| Crystal | System | Functional | Remark | Segregation energy from the eighth atomic layer to the top atomic layer (negative if favourable) [eV] | Segregation energy from the eighth atomic layer to the second atomic layer (negative if favourable) [eV] | Segregation energy from the eighth atomic layer to the third atomic layer (negative if favourable) [eV] | Segregation energy from the eighth atomic layer to the fourth atomic layer (negative if favourable) [eV] | Segregation energy from the eighth atomic layer to the top atomic layer, with that site's H gone to the gas as ½ H2 (negative if favourable) [eV] |
|---|---|---|---|---|---|---|---|---|
| H-covered diamond(111) | neutral P atom on C's site, 0.88 nm² cell | r2SCAN+rVV10 | this method missed its lab check; a carrier lies partly on the slab's underside; a state is metallic, and so sensitive to the k-mesh | -1.86 | -0.99 | -0.30 | -0.11 | -3.75 |